First-principles data

We ran PBEsol on ScAlN2 (#115) and found that its calculated VBM–CBM gap is 2.06 eV.

We ran HSEsol on In2AlN3 (P-3m1) (+2.4% biaxial strain in the (0001) plane) and found that its calculated VBM–CBM gap is 1.80 eV.

We ran r2SCAN on Nb3Ru6Mn2Fe (#71) and found that its calculated VBM–CBM gap is 0.00 eV.

We ran r2SCAN+D3(BJ) on BaMgAu2Zn2 (#164) and found that its calculated VBM–CBM gap is 0.00 eV.